| Formula | Symmetry | Case | Method | Remark | Magnetic moment [μB per atom] |
|---|---|---|---|---|---|
| tetragonal Pd9CoFe2 | P4/mmm, #123 | - | BEEF-vdW | - | 0.96 |
| tetragonal Rh2UGe2 | I4/mmm, #139 | [100] axis strained uniaxially by +0.8% | HSE06 | - | 0.00 |
| orthorhombic RuCr3Mn2Ta2 | Pmmm, #47 | - | rMS-RPBEl | doubtful | 0.27 |
| tetragonal CoAg2Sr2O2Se2 | I4/mmm, #139 | - | HSE06 | - | 0.33 |
| tetragonal CdNi2Co | P4/mmm, #123 | - | PBEsol+SOC | - | 0.66 |
| rhombohedral AlRuSc2O6 | R-3, #148 | - | rSCAN | - | 0.10 |
| trigonal VTiZr2S8 | P-3m1, #164 | pressure: 2 GPa | r²SCAN+D3(BJ)+SOC | - | 0.08 |
| orthorhombic Ni2PdPtFe4 | Cmmm, #65 | - | LDA | - | 1.55 |